Crystal; Space group; System; Theory; Result
BBeW; P6_3/mmc; wavelength: 633, thickness: 10; PBEsol, from the optical spectrum; Drude plasma frequency 6.64 eV
GaSe6Sn2Tl; P1; -; r²SCAN with spin-orbit coupling; "VBM spin splitting (r2SCAN) 22 meV; r2SCAN Rashba coefficient α_R at the valence band maximum 0.16 eV Å; r2SCAN share of the spin texture along one axis near the VBM 59 %; overall proportion of VBM spin polarization along one axis from r2SCAN 57 %; CBM spin splitting (r2SCAN) 26 meV"